DFT results

* magnesium orthosilicate [Cmc2_1, No. 36]: PBE0 theoretical widest gap near the Fermi level 7.515 eV, theoretical gap between filled and empty levels 7.515 eV [experiment: Mg2SiO4 (forsterite, olivine, Pnma): band gap 8.8 eV (approximate)]
* Ti7VC2N6 [P1, No. 1], neutral Vac_Ti center (site 7 of 7), 32-site supercell: HSE06 density of states within about 0.4 eV of the Fermi level 0.290 states/eV per atom
* ordered In2S1.5Se1.5 [Pm, No. 6]: r2SCAN+D3(BJ)-ATM+SOC (remark: doubtful: it includes the strain energy of another functional's geometry) energy of formation -0.7 eV per atom
* PtAl4Ga [P4/mmm, No. 123]: r2SCAN lattice constant a 4.187 Å, lattice constant c 6.035 Å, density 5.850 g/cm³, mean distance to the nearest neighbour 2.550 Å, mean distance from Al to its 10 nearest neighbours 2.820 Å